DFT results

formula, space group, functional, result, observed
wurtzite boron phosphide, -, DFT (LDA), shear modulus (Hill average) 168.3 GPa; Young's modulus (Hill average) 382.4 GPa; elastic constant C11 425.0 GPa; elastic constant C12 65.75 GPa; elastic constant C13 29.01 GPa, "BP (F-43m): shear modulus 136 GPa, Young's modulus 324 GPa"
ordered KCl0.8I0.2, "R-3m, No. 166", PET-OMat-S (machine-learned potential), shear modulus (Hill average) 8.37 GPa; Young's modulus (Hill average) 21.05 GPa; elastic constant C11 24.73 GPa; elastic constant C12 7.97 GPa; elastic constant C13 10.57 GPa; elastic constant C33 22.43 GPa, -
rock-salt germanium selenide, "Fm-3m, No. 225", rev-vdW-DF2, shear modulus (Hill average) 45.23 GPa; Young's modulus (Hill average) 108.3 GPa; energy relative to the Pnma structure -1.24 meV/atom; Poisson's ratio (Hill average) 0.197; longitudinal speed of sound in a polycrystal 4.620 km/s; transverse speed of sound in a polycrystal 2.838 km/s, -
ordered MgS0.5Se0.5, "P3m1, No. 156", DFT-PBEsol, shear modulus (Hill average) 16.16 GPa; Young's modulus (Hill average) 43.98 GPa; elastic constant C11 76.21 GPa; elastic constant C12 44.99 GPa; elastic constant C13 37.07 GPa, -